Calculated properties

r2SCAN+rVV10 run on HfSeH2 (R-3m) finished: hole mass (harmonic mean over directions) = 0.554 m_e
DFT (PBEsol) run on La6Bi2AsTe3 (P-1), neutral Te vacancy (site 2 of 2), 36-atom cell, from the pure elements finished: formation energy = 4.09 eV
MS0 run on Al2 As2 In4 P3 Sb1 (R3, rhombohedral) (remark: doubtful: it includes the strain energy of another functional's geometry) finished: energy of mixing from In4Al2P3As3 and In4Al2P3Sb3 in the R3 structure = 5.948 meV/atom
MACE-MPA-0 (machine-learned potential) run on intermetallic V2WFe (Fm-3m, cubic) finished: formation energy = -0.06 eV/atom
SG4 run on intermetallic AgCu8 (10-11) (R-3, rhombohedral), film thickness 3.8 Å (remark: doubtful) finished: work function = 4.34 eV
hybrid DFT (HSE06) run on rubidium lithium indium fluoride (Rb2LiInF6) (Fm-3m, cubic), Tl on the Rb site (Tl_Rb), site fraction 1/8 finished: computed widest gap near the Fermi level = 6.372 eV, computed gap between filled and empty levels = 6.372 eV
DFT (PBEsol) run on Heusler HoAu2In (110), film thickness 4.9 Å (remark: doubtful) finished: density of states within about 0.2 eV of the Fermi level = 1.389 states/eV per atom
HSE12 run on L12 TiPt3, Zn on the Ti site (Zn_Ti), site fraction 1/8 (remark: doubtful) finished: density of states within about 0.4 eV of the Fermi level = 0.210 states/eV per atom
DFT (r2SCAN) run on tungsten cobalt nickel silicide (W2CoNi2Si4) (Imm2, orthorhombic) finished: density of states within about 0.4 eV of the Fermi level = 0.457 states/eV per atom, shear modulus (Hill average) = 77.46 GPa, Young's modulus (Hill average) = 205.8 GPa, Poisson's ratio (Hill average) = 0.328, longitudinal speed of sound in a polycrystal = 5.904 km/s, transverse speed of sound in a polycrystal = 2.986 km/s
DFT (PBEsol) run on As3 Ge1 In1 Zn1 (010) (Cm, monoclinic), film thickness 8.2 Å finished: ionization energy = 4.87 eV
PET-OMAD-S (machine-learned potential) run on thortveitite-type indium germanate, Pd on the Ge site (Pd_Ge), site fraction 1/6 finished: substitution energy = 6.17 eV
r2SCAN+rVV10 run on vanadium molybdenum germanide (V2MoGe6) (C222, orthorhombic), neutral vanadium vacancy defect (Va_V), vs. pure elements, 36 atoms/cell (remark: doubtful: it includes the strain energy of another functional's geometry) finished: formation energy = 2.02 eV
DFT (r2SCAN) run on Co3Ni4Al7 (Pm), neutral Co vacancy (site 2 of 3), 28-atom cell finished: density of states within about 0.4 eV of the Fermi level = 0.494 states/eV per atom
DFT (PBEsol) run on intermetallic Ba4Mg3Ag (110) (P4/mmm, tetragonal), film thickness 11.9 Å finished: density of states within about 0.2 eV of the Fermi level = 1.001 states/eV per atom
DFT (PBEsol) run on ordered Sc0.8In0.2N (R-3m, rhombohedral), neutral Sc vacancy defect (v_Sc) (site 2 of 2), vs. pure elements, 30 atoms/cell finished: formation energy = 9.44 eV
hybrid DFT (HSE06) run on magnesium lead tin selenide (MgPbSnSe3) (P3m1, trigonal), (11-20)-oriented surface, film thickness 4.1 Å finished: surface energy = 0.12 J/m2
hybrid DFT (HSE06) run on sodium silver phosphide (Na2AgP) (Cmcm, orthorhombic) finished: computed widest gap near the Fermi level = 1.260 eV, computed gap between filled and empty levels = 1.260 eV
DFT (PBEsol) run on intermetallic Mg3Sc4Cu (P4/mmm, tetragonal) finished: density of states within about 0.4 eV of the Fermi level = 1.076 states/eV per atom
hybrid DFT (HSE06) run on calcium nickel gallium silicide (Ca2Ni3GaSi4) (C222, orthorhombic), Co on the Ni site (Co_Ni) (4-fold site), site fraction 1/9 finished: density of states within about 0.4 eV of the Fermi level = 0.319 states/eV per atom
rVV10 run on Nb1 S3 Se5 W3 (P3m1, trigonal), P on the S site (P_S) (site 1 of 3), site fraction 1/9 finished: density of states within about 0.4 eV of the Fermi level = 0.372 states/eV per atom
DFT-LDA run on SnC (R-3m), (11-20) surface, 7.1 Å film finished: work function = 4.43 eV
PBEsol+D3(BJ) run on Li3As (P63/mmc), (0001) surface, 7.8 Å film finished: electron affinity = 1.41 eV
DFT (r2SCAN) run on Ge1 Sc6 Te5 (C2/m, monoclinic) finished: density of states within about 0.4 eV of the Fermi level = 0.550 states/eV per atom
DFT (PBEsol) run on potassium lithium palladium chloride (KLiPdCl6) (P312, trigonal) finished: formation energy = -1.14 eV/atom
MGGAC run on intermetallic Y2Ir3Zn (R-3m, rhombohedral), neutral antisite Ir on the Y sublattice (Ir_Y), simulation box of 24 atoms finished: density of states within about 0.4 eV of the Fermi level = 0.725 states/eV per atom
BEEF-vdW run on Sr2IrCu3Ga4 (P-4m2) finished: density of states within about 0.4 eV of the Fermi level = 0.495 states/eV per atom
PET-OMat-S+D3(BJ) (machine-learned potential) run on CaBiBS4 (C2/m) (remark: without LO-TO splitting) finished: highest zone-center phonon frequency = 886 cm-1
DFT (PBEsol) run on CaCuAl (Pnma) finished: volume = 19.3 Å³/atom
DFT-LDA run on Cd4 S4 Te1 Zn1 (Imm2, orthorhombic) (remark: doubtful: it includes the strain energy of another functional's geometry) finished: formation energy = -0.61 eV/atom
hybrid DFT (HSE06) run on silver gallium telluride (010) (P2_1/c, monoclinic), film thickness 12.2 Å finished: computed band gap = 1.89 eV; vs lab value: bulk AgGaTe2 (chalcopyrite, I-42d): band gap = 1.32 eV (300 K)
r2SCAN+SOC run on intermetallic AuAgCuIn (P3m1, trigonal) (remark: doubtful) finished: mean Fermi velocity = 8.740 10⁵ m/s
DFT (r2SCAN) run on 4H-germanium, substitutional Mo dopant (Mo_Ge) (site 2 of 2), site fraction 1/32 finished: net spin moment of the cell = 2 μB, largest spin moment on one atom = 1.538 μB